Computed values

crystal & symmetry & functional & static refractive index n(0) & ε_∞ & refractive index at 589 nm & Δn (long-wavelength limit) & birefringence value (Δn) at λ = 589 nm & Abbe number \\
\hline
MgCuP2O7 & C2, No. 5 & r2SCAN shifted to the HSE06 gap & 1.68 & 2.81 & 1.70 & 0.090 & 0.106 & 39 \\
layered perovskite lanthanum dititanate & P21, No. 4 & r2SCAN shifted to the HSE06 gap & 2.18 & 4.75 & 2.24 & 0.055 & 0.060 & 28 \\